Computed values

1. cubic SrHfO₃ in No. 221, Bi incorporated on the Hf sublattice, 1 in 8: LAK (remark: doubtful) total spin moment ms of the cell 0.481 μ_B, maximum spin magnetic moment on a single atom 0.113 μ_B
2. trigonal Cd₅ZnS₅Se in No. 156, Cu incorporated on the Cd sublattice (site 2 of 5), 1 in 20: r²SCAN (remark: doubtful: the moment doesn't fit the electron count, so bands are partly filled on this k-mesh) total spin moment ms of the cell 0.778 μ_B, maximum spin magnetic moment on a single atom 0.320 μ_B
3. YVO4 in I41/amd, Cd substituting for Y, 25% Cd: PBE0 (remark: doubtful) total spin moment ms of the cell 1 μ_B
4. monoclinic SnGe₂Si₃N₈ in No. 5, neutral Ge vacancy, 28-atom cell: LDA total spin moment ms of the cell 4 μ_B, maximum spin magnetic moment on a single atom 0.283 μ_B
5. rhombohedral TiVO₃ in No. 161, Pb incorporated on the vanadium sublattice, 12.5% Pb: PBEsol (remark: not the ground state) total spin moment ms of the cell 15 μ_B, maximum spin magnetic moment on a single atom 1.925 μ_B
6. Bi3SbSe3Te3 in P1, Ti substituting for Bi (site 1 of 3), 1 in 9: LDA (remark: doubtful: the moment doesn't fit the electron count, so bands are partly filled on this k-mesh) total spin moment ms of the cell 0.700 μ_B, maximum spin magnetic moment on a single atom 0.652 μ_B
7. Al3GaO6 in Cm, neutral Al vacancy (site 2 of 3), 30-atom cell: PBEsol total spin moment ms of the cell 3 μ_B, maximum spin magnetic moment on a single atom 0.636 μ_B
8. monoclinic LuScSi₂O₇ in No. 5, N incorporated on the O sublattice (site 3 of 4), 1 in 21: RPBE total spin moment ms of the cell 1 μ_B, maximum spin magnetic moment on a single atom 0.764 μ_B
9. trigonal ordered In₀.₂₅Al₀.₇₅N in No. 156, neutral In vacancy, 32-atom cell: PBE (remark: doubtful: the moment doesn't fit the electron count, so bands are partly filled on this k-mesh) total spin moment ms of the cell 2.064 μ_B, maximum spin magnetic moment on a single atom 0.195 μ_B
10. monoclinic K₂MnTe₂ in No. 15, Bi incorporated on the Mn sublattice, 1 in 6: LDA total spin moment ms of the cell 26 μ_B, maximum spin magnetic moment on a single atom 4.642 μ_B
11. WMoS3Se in P3m1, P substituting for S (site 3 of 3), 3.7% P: PBE+D3(BJ) (remark: doubtful) total spin moment ms of the cell 0.498 μ_B, maximum spin magnetic moment on a single atom 0.029 μ_B
12. tetragonal ScN in No. 139, Si incorporated on the N sublattice, under -3% of biaxial strain in the (001) plane, 1 in 16: PBE (remark: doubtful) total spin moment ms of the cell 0.415 μ_B, maximum spin magnetic moment on a single atom 0.075 μ_B
13. tetragonal ordered Hf₀.₅Ti₀.₅O₂ in No. 113, neutral interstitial F, 24-atom cell: r²SCAN total spin moment ms of the cell 1 μ_B, maximum spin magnetic moment on a single atom 0.423 μ_B
14. scheelite-type ZrGeO₄, neutral Zr vacancy, 24-atom cell: LDA (remark: doubtful) total spin moment ms of the cell 4 μ_B, maximum spin magnetic moment on a single atom 0.687 μ_B
15. montroydite (HgO), N incorporated on the O sublattice, 1 in 16: LDA total spin moment ms of the cell 1 μ_B, maximum spin magnetic moment on a single atom 0.798 μ_B
16. rhombohedral LaYAl₂O₆ in No. 155, Hf incorporated on the La sublattice, 1 in 4: SCAN (remark: doubtful) total spin moment ms of the cell 1 μ_B, maximum spin magnetic moment on a single atom 0.442 μ_B